First-principles data

Calculations on Nd_Mg in ordered MgTe₀.₅Se₀.₅ (space group I4̄2d) with r²SCAN+rVV10 with HSE06 band edges (remark: further charges may be stable) yield a number of unpaired electrons outside 4f shells in charge state +1 of 0.00 and a number of unpaired electrons outside 4f shells in charge state 0 of 1.
Calculations on a (110)-oriented ordered Mg₀.₂₅Zn₀.₇₅S surface (space group P4̄3m) (outermost layer MgZnS₂, subsurface Zn₂S₂, from the bulk band edges) with DFT (r2SCAN) yield a conduction band minimum below the vacuum level of 3.3 eV.
With r²SCAN+rVV10 with HSE06 band edges, we obtain for Al_Si in SiSe₂ (space group I4/mcm) (at the allowed chemical potentials that minimize its formation energy) a charge-state +1 formation energy (E_F at the VB maximum) of 1.36 eV, a charge-state 0 formation energy (E_F at the VB maximum) of 0.76 eV and a charge-state -1 formation energy (E_F at the VB maximum) of 1.51 eV.
With r²SCAN+rVV10, we obtain for a (100)-oriented C₆H₈Ag₂N₄O₆S surface (space group P1̄) (outermost layer H, subsurface O (out of HO), H (out of HO) and O) a surface energy σ of 0.3 J/m².